Calculated properties

Compound, Symmetry, Theory, Lowest optical phonon frequency at Γ (imaginary shown as negative) [1/cm]
LaAt3, Cmcm, rVV10, 33.91
SnGeTe3, P-31m, BEEF-vdW, 20.65
PdK2F3Br, Amm2, DFT (PBEsol), 41.49
RhSbO4, P21/c, SevenNet-l3i5 (machine-learned potential), 87.52
CoCuSn4, P4/mmm, DFT (PBEsol), 64.55
Na3Fr2I5, C2/m, PET-MAD-S 1.6 (machine-learned potential), 28.15
ScFe4As2, P42/mnm, PET-OMat-S (machine-learned potential), 109.6
Ga3Ni2RhZr3, P-62m, DFT (PBEsol), 125.1
Al2RhFe, P4/mmm, MACE-MPA-0 (machine-learned potential), 152.0
WRb2F4Cl2, C2/m, PET-MAD-S 1.6 (machine-learned potential), -65.98
Y4LaSe5, R-3m, DFT (PBEsol), 62.16
GaPt2Zr2Sb, I-42d, PET-OMAD-S (machine-learned potential), 97.64
W6Ta5Ti, Immm, DFT (PBEsol), 112.4
AlZn2CaSi, Imm2, DFT (PBEsol), 110.3
AgInGeO4, I-4, SevenNet-l3i5 (machine-learned potential), 45.35
Ti2NiO5, Cmcm, SevenNet-l3i5 (machine-learned potential), 92.38